Calculated properties

crystal, symmetry, functional, remark, mixing enthalpy with respect to R3m Ga4PSb3 and R3m Al4PSb3 [meV/atom]
monoclinic Al5Ga3P2Sb6, "Pm, #6", DFT-LDA, doubtful: it includes the strain energy of another functional's geometry, 9.843